Calculated properties

Compound	Space group	Method	Result
hexagonal Zr4BiAs2P	#187	r2SCAN	unsigned quadrupole coupling constant (QCC) of As 14.5 MHz; highest nuclear quadrupole resonance frequency of arsenic 7.23 MHz; electric field gradient Vzz at P -0.91 ×10²¹ V/m²; η of the EFG at P 0.00
hexagonal zinc metatitanate	-	r2SCAN	unsigned quadrupole coupling constant (QCC) of Ti 17.0 MHz; highest nuclear quadrupole resonance frequency of titanium 3.63 MHz; electric field gradient Vzz at O -2.90 ×10²¹ V/m²; η of the EFG at O 0.98; unsigned quadrupole coupling constant (QCC) of O 1.80 MHz; highest nuclear quadrupole resonance frequency of oxygen 0.477 MHz
rhombohedral Ti4V2Mo	#166	r2SCAN	unsigned quadrupole coupling constant (QCC) of Mo 4.31 MHz; highest nuclear quadrupole resonance frequency of molybdenum 1.29 MHz
Sr2CrNpS6	P21/c	r2SCAN	unsigned quadrupole coupling constant (QCC) of Cr 3.09 MHz; highest nuclear quadrupole resonance frequency of chromium 1.56 MHz